Crystal  System  Method  Remark  d_min(Co–Co) [Å]  Maximum bond distance r_max(Co–Co) [Å]  Substrate–adsorbate bond distance d(Co–Hf) [Å]
bare Co(0001)  surface Co atom (bonded to 9 Co, and to Hf of the adsorbate; 0.1 Å below the adsorbate-free surface's top heavy atom) beside the adsorbed product of the step HfCl4 → HfCl3* + Cl*, coverage 1.19 per nm²  r2SCAN+rVV10  the product may have lower forms  2.33  2.48  2.36